DFT results

We ran r2SCAN meta-GGA on RhSbSe (space group P213) and found that its net spin moment is 0.00 μB per atom.
When CaGaP (space group Pna21) is calculated with r2SCAN meta-GGA, the net spin moment is 0.00 μB per atom.
When TiVO4 (space group Amm2) is calculated with r²SCAN+U, the net spin moment is 0.17 μB per atom.
We ran r²SCAN+U+rVV10 on LiAlTiO4 (space group Imma) and found that its net spin moment is 0.00 μB per atom.
When NdIr2B2 (space group Fddd) is calculated with r2SCAN meta-GGA (remark: 4f moments left out), the net spin moment is 0.00 μB per atom.
When NaSn3 (space group Pm-3m) is calculated with r2SCAN meta-GGA, the net spin moment is 0.00 μB per atom.
When Li2HfN2 (space group P-3m1) is calculated with r2SCAN meta-GGA, the net spin moment is 0.00 μB per atom.
We ran r²SCAN+U on normandite (NaCaMnTiSi2O8F) and found that its net spin moment is 0.00 μB per atom.
When V6MnGa (space group P4/mmm) is calculated with r2SCAN meta-GGA, the net spin moment is 0.16 μB per atom.
When Sc6CAs2 (space group P21/c) is calculated with r2SCAN meta-GGA, the net spin moment is 0.18 μB per atom.
When Zr5Sn4 (space group P63/mcm) is calculated with r²SCAN+rVV10, the net spin moment is 0.00 μB per atom.
We ran r²SCAN+D4 on Tb2NCl2 (space group P-3m1) (remark: 4f moments left out) and found that its net spin moment is 0.00 μB per atom.